Calculated properties

Calculations on MnAlSi (I4mm) with SevenNet-0 (machine-learned potential) yield a volume per atom of 12.3 Å³ per atom.